DFT results

crystal, case, theory, remark, result
gaseous MoH2F4⁺, "doublet, rearranged, cation of: tetrafluorodihydridomolybdenum", ωB97X-D3(BJ), -, charge on the Mo atom from Hirshfeld population analysis (HPA) 1.11 e; minimum Hirshfeld atomic charge q(H) 0.00 e; most positive Hirshfeld charge on a single H atom 0.31 e; minimum Hirshfeld atomic charge q(F) -0.13 e; most positive Hirshfeld charge on a single F atom -0.07 e; Hirshfeld spin population ρ_spin(Mo) 0.84
gaseous MoO2HCl, name: chlorohydridodioxomolybdenum, ωB97X-D3(BJ), -, charge on the Mo atom from Hirshfeld population analysis (HPA) 0.86 e; q_Hirshfeld per O atom -0.31 e; charge on the H atom from Hirshfeld population analysis (HPA) -0.09 e; charge on the Cl atom from Hirshfeld population analysis (HPA) -0.16 e
gaseous Mo(SiMe3)F5⁻, "doublet, in loosely held pieces, anion of: pentafluoro(trimethylsilyl)molybdenum", ωB97X-D3(BJ), lacks the spin-orbit correction, charge on the Mo atom from Hirshfeld population analysis (HPA) 0.50 e; minimum Hirshfeld atomic charge q(F) -0.37 e; most positive Hirshfeld charge on a single F atom -0.24 e; Hirshfeld spin population ρ_spin(Mo) 0.87; lowest Hirshfeld spin population among the fluorine atoms 0.00; maximum Hirshfeld atomic spin population for F 0.07
gaseous MoO(OH)2⁺, "doublet, cation of: dihydroxooxomolybdenum", ωB97X-D3(BJ), -, charge on the Mo atom from Hirshfeld population analysis (HPA) 1.20 e; charge from Hirshfeld population analysis on the lone O bound to the central Mo -0.20 e; q_Hirshfeld per OH ligand 0.00 e; Hirshfeld spin population ρ_spin(Mo) 0.93; Hirshfeld spin density on the terminal O of the central Mo atom 0.01; spin population of each hydroxido ligand (Hirshfeld) 0.03